DFT results

Task: estimate the ωB97M-V/SMD//B3LYP-D4 result for the second TS of Si-N bond scission by NH3 in aqueous solution (Si(NH2)3-N(SiH3)2 cluster model of silicon nitride) (3 further explicit waters, etchant at 1 mol/L, associative path; at this point: Si-N forms).
Answer: Si-N Wiberg bond order (bond to the leaving group) 0.60, intrinsic atomic orbital charge on the central Si 1.69 e, intrinsic atomic orbital charge on the leaving N -1.32 e and Si-N Wiberg bond order (forming bond) 0.18

Task: estimate the ωB97M-V/SMD//B3LYP-D4 result for the second intermediate in the aqueous cleavage of the Si-N bond of Si(NH2)3-NHSi(OH)3 (a cluster model of silicon nitride) by H3PO4 (3 further explicit waters, etchant at 1 mol/L, associative path; at this point: adduct).
Answer: Si-N Wiberg bond order (bond to the leaving group) 0.45, intrinsic atomic orbital charge on the central Si 1.76 e, intrinsic atomic orbital charge on the leaving N -0.96 e and Si-O Wiberg bond order (new bond) 0.72

Q: What does ωB97M-V/SMD//B3LYP-D4 give for the second transition state in the aqueous cleavage of the Si-N bond of Si(NHSiH3)2F-NHSiH3 (a cluster model of silicon nitride) by HF with HCl (3 further explicit waters, etchant at 1 mol/L, its parts already together, associative path; at this point: H transfer)?
A: The Si-N Wiberg bond order (bond to the leaving group) is 0.54, the intrinsic atomic orbital charge on the central Si is 1.85 e and the intrinsic atomic orbital charge on the leaving N is -0.93 e.

Task: estimate the ωB97M-V/SMD//B3LYP-D4 result for the second intermediate in the aqueous cleavage of the Si-N bond of Si(NHSiH3)2(OH)-NHSiH3 (a cluster model of silicon nitride) by water (helped by H2PO4⁻) (3 further explicit waters, etchant at 1 mol/L, associative path; at this point: adduct).
Answer: Si-N Wiberg bond order (bond to the leaving group) 0.32, intrinsic atomic orbital charge on the central Si 1.77 e and intrinsic atomic orbital charge on the leaving N -0.94 e

Q: What does ωB97M-V/SMD//B3LYP-D4 give for the third transition state in the aqueous cleavage of the Si-N bond of Si(NH2)3-NHSiH3 (a cluster model of silicon nitride) by water (helped by acetic acid) (3 further explicit waters, etchant at 1 mol/L, associative path; at this point: H transfer)?
A: The Si-N Wiberg bond order (bond to the leaving group) is 0.60, the intrinsic atomic orbital charge on the central Si is 1.72 e and the intrinsic atomic orbital charge on the leaving N is -1.10 e.

Q: What does ωB97M-V/SMD//B3LYP-D4 give for the third transition state in the aqueous cleavage of the Si-N bond of Si(OSiH3)(NH2)2-NHSiH3 (a cluster model of silicon oxynitride) by F⁻ (3 further explicit waters, etchant at 1 mol/L, associative path; at this point: Si-N breaks)?
A: The Si-N Wiberg bond order (bond to the leaving group) is 0.06, the intrinsic atomic orbital charge on the central Si is 1.89 e and the intrinsic atomic orbital charge on the leaving N is -1.04 e.

Q: What does ωB97M-V/SMD//B3LYP-D4 give for the intermediate in the aqueous cleavage of the Si-N bond of Si(OH)2-NH in the ring Si(OH)2NH(SiH2NH)3 (a cluster model of silicon nitride) by H3PO4 (3 further explicit waters, etchant at 1 mol/L, associative path; at this point: adduct)?
A: The Si-N Wiberg bond order (bond to the leaving group) is 0.41, the intrinsic atomic orbital charge on the central Si is 1.79 e and the intrinsic atomic orbital charge on the leaving N is -0.94 e.

Q: What does ωB97M-V/SMD//B3LYP-D4 give for the second intermediate in the aqueous cleavage of the Si-N bond of Si(NHSiH3)(NH2)2-NHSiH3 (a cluster model of silicon nitride) by F⁻ (3 further explicit waters, etchant at 1 mol/L, associative path; at this point: adduct)?
A: The Si-N Wiberg bond order (bond to the leaving group) is 0.40, the intrinsic atomic orbital charge on the central Si is 1.75 e, the intrinsic atomic orbital charge on the leaving N is -0.96 e and the Si-F Wiberg bond order (new bond) is 0.46.

Task: estimate the ωB97M-V/SMD//B3LYP-D4 result for the second intermediate in the aqueous cleavage of the Si-N bond of Si(NH2)2F-NHSiH3 (a cluster model of silicon nitride) by HF with H3O⁺ (3 further explicit waters, etchant at 1 mol/L, its parts already together, associative path; at this point: adduct).
Answer: Si-N Wiberg bond order (bond to the leaving group) 0.68, intrinsic atomic orbital charge on the central Si 1.86 e, intrinsic atomic orbital charge on the leaving N -1.20 e and Si-O Wiberg bond order (new bond) 0.43

Q: What does ωB97M-V/SMD//B3LYP-D4 give for the TS1 structure on the aqueous-phase pathway for Si–N scission of Si(CH3)3-NHSiH3 (a molecular model of SiCN) by the OH⁻ anion (3 further explicit waters, etchant at 1 mol/L, associative path; at this point: Si-O forms)?
A: The Si-N Wiberg bond order (bond to the leaving group) is 0.59, the intrinsic atomic orbital charge on the central Si is 1.46 e, the intrinsic atomic orbital charge on the leaving N is -1.15 e and the Si-O Wiberg bond order (forming bond) is 0.25.

Q: What does ωB97M-V/SMD//B3LYP-D4 give for the intermediate in the aqueous cleavage of the Si-N bond of SiF3-NHSiH3 (a cluster model of silicon nitride) by F⁻ (no further explicit waters, etchant at 1 mol/L, associative path; at this point: adduct)?
A: The Si-N Wiberg bond order (bond to the leaving group) is 0.77, the intrinsic atomic orbital charge on the central Si is 2.00 e and the intrinsic atomic orbital charge on the leaving N is -1.20 e.

Q: What does ωB97M-V/SMD//B3LYP-D4 give for the first intermediate in the aqueous cleavage of the Si-N bond of SiH3-NHSiH3 (a cluster model of hydrogen-rich nitride or polysilazane) by water (3 further explicit waters, in pure water, associative path; at this point: adduct)?
A: The Si-N Wiberg bond order (bond to the leaving group) is 0.20, the intrinsic atomic orbital charge on the central Si is 0.98 e, the intrinsic atomic orbital charge on the leaving N is -0.99 e and the Si-O Wiberg bond order (new bond) is 0.63.

Q: What does ωB97M-V/SMD//B3LYP-D4 give for the second transition state in the aqueous cleavage of the Si-N bond of Si(NH2)3-NHSi(OH)3 (a cluster model of silicon nitride) by F⁻ (3 further explicit waters, etchant at 1 mol/L, associative path; at this point: H transfer)?
A: The Si-N Wiberg bond order (bond to the leaving group) is 0.70, the intrinsic atomic orbital charge on the central Si is 1.73 e and the intrinsic atomic orbital charge on the leaving N is -1.20 e.

Task: estimate the ωB97M-V/SMD//B3LYP-D4 result for the sixth transition state in the aqueous cleavage of the Si-N bond of Si(NH2)2F-NH2 (a cluster model of silicon nitride) by acid hydrolysis with H3O⁺ (3 further explicit waters, etchant at 1 mol/L, associative path; at this point: Si-N breaks).
Answer: Si-N Wiberg bond order (bond to the leaving group) 0.10, intrinsic atomic orbital charge on the central Si 1.89 e and intrinsic atomic orbital charge on the leaving N -0.85 e

Q: What does ωB97M-V/SMD//B3LYP-D4 give for the fourth transition state in the aqueous cleavage of the Si-N bond of SiF3-N(SiH3)2 (a cluster model of silicon nitride) by H2PO4⁻ (3 further explicit waters, etchant at 1 mol/L, associative path; at this point: H transfer)?
A: The Si-N Wiberg bond order (bond to the leaving group) is 0.51, the intrinsic atomic orbital charge on the central Si is 1.91 e and the intrinsic atomic orbital charge on the leaving N is -1.25 e.

Task: estimate the ωB97M-V/SMD//B3LYP-D4 result for the second intermediate in the aqueous cleavage of the Si-N bond of SiF3-NHSiH3 (a cluster model of silicon nitride) by F⁻ (1 further explicit water, etchant at 1 mol/L, associative path; at this point: adduct).
Answer: Si-N Wiberg bond order (bond to the leaving group) 0.38, intrinsic atomic orbital charge on the central Si 1.96 e, intrinsic atomic orbital charge on the leaving N -0.94 e and Si-O Wiberg bond order (new bond) 0.60